According to r2SCAN, the (010) surface of TaWMo3 [Cm] (6.7 Å film) has a mean distance to the nearest neighbour of 2.677 Å, a distance between the film's outermost nuclei of 4.523 Å and a shortest distance between two atoms of 2.654 Å. At the r2SCAN level, a (001)-oriented surface of Ti<sub>3</sub>B<sub>3</sub>N [Cmcm] (d<sub>slab</sub> = 7.5 Å) shows a mean distance to the nearest neighbour of 1.932 Å, a distance between the film's outermost nuclei of 6.153 Å and a shortest distance between two atoms of 1.707 Å. At the r2SCAN level, a (010)-oriented surface of PtAg<sub>3</sub> [C2/m] (d<sub>slab</sub> = 5.7 Å) shows a mean distance to the nearest neighbour of 2.735 Å, a distance between the film's outermost nuclei of 4.258 Å and a shortest distance between two atoms of 2.653 Å. According to r2SCAN, the (001) surface of Pb3SeTe2 [Immm] (20.1 Å film) has a mean distance to the nearest neighbour of 3.103 Å, a distance between the film's outermost nuclei of 18.32 Å and a shortest distance between two atoms of 2.916 Å. According to PBEsol, a film with its surfaces parallel to the (101) planes of AuCu<sub>8</sub> (thickness ≈ 10 Å, indexed as {311} in the underlying cubic cell, Ag substituted for the outermost Cu) has a mean distance to the nearest neighbour of 2.511 Å, a height between the outermost atoms of 10.64 Å and a distance from a replaced site to the nearest atom of the rest of the film of 2.516 Å. According to PBEsol, a (100)-oriented surface of IrAgGe<sub>2</sub> [Pmn2<sub>1</sub>] (d<sub>slab</sub> = 3.7 Å) has a mean distance to the nearest neighbour of 2.524 Å, a distance between the film's outermost nuclei of 2.753 Å and a shortest distance between two atoms of 2.523 Å. At the HSE06 level, a (010)-oriented surface of cotunnite hafnium dioxide (d<sub>slab</sub> = 8.2 Å) shows a mean distance to the nearest neighbour of 2.065 Å, a distance between the film's outermost nuclei of 8.126 Å and a shortest distance between two atoms of 1.975 Å. At the PBEsol level, a (010) film of Nb3Pd (about 9 Å thick ({110} on the underlying cubic axes), with Cr for the outermost Nb) (remark: doubtful) shows a mean distance to the nearest neighbour of 2.642 Å, a height between the outermost atoms of 6.318 Å and a distance from a replaced site to the nearest atom of the rest of the film of 2.625 Å. At the HSE06 level, a (100)-oriented surface of Ca<sub>2</sub>PtO<sub>4</sub> [Pbam] (d<sub>slab</sub> = 14.3 Å) shows a mean distance to the nearest neighbour of 2.089 Å, a distance between the film's outermost nuclei of 13.58 Å and a shortest distance between two atoms of 1.971 Å. At the r2SCAN+D3(BJ) level, a 2D form of NbSn<sub>2</sub>S<sub>4</sub>Se<sub>2</sub> [C2/m] (3 ML) shows a mean distance to the nearest neighbour of 2.541 Å, a height between the outermost atoms of 15.06 Å and a mean spacing of the layers of 5.959 Å. According to r2SCAN, a (110)-oriented surface of TiRu<sub>5</sub>Al<sub>4</sub> [P4/mmm] (d<sub>slab</sub> = 6.4 Å) has a mean distance to the nearest neighbour of 2.555 Å, a distance between the film's outermost nuclei of 4.234 Å and a shortest distance between two atoms of 2.542 Å. According to PBEsol, a (11-20)-oriented surface of LiHoSe<sub>2</sub> [R-3m] (d<sub>slab</sub> = 4.0 Å) has a mean distance to the nearest neighbour of 2.547 Å, a distance between the film's outermost nuclei of 2.279 Å and a shortest distance between two atoms of 2.506 Å. At the r2SCAN level, a (311)-oriented surface of L12 VRh<sub>3</sub> (d<sub>slab</sub> = 6.8 Å) shows a mean distance to the nearest neighbour of 2.415 Å, a distance between the film's outermost nuclei of 5.421 Å and a shortest distance between two atoms of 2.258 Å. At the r2SCAN level, the (100) surface of Ir3CuZn4 [I4/mmm] (10.5 Å film) shows a mean distance to the nearest neighbour of 2.550 Å, a distance between the film's outermost nuclei of 8.721 Å and a shortest distance between two atoms of 2.496 Å. According to r2SCAN, the (001) surface of YRe4Si2 [P42/mnm] (6.2 Å film) has a mean distance to the nearest neighbour of 2.504 Å, a distance between the film's outermost nuclei of 4.324 Å and a shortest distance between two atoms of 2.382 Å. At the r2SCAN level, the (100) surface of ScRuCoP2 [I-4m2] (3.8 Å film) shows a mean distance to the nearest neighbour of 2.269 Å, a distance between the film's outermost nuclei of 2.974 Å and a shortest distance between two atoms of 2.134 Å.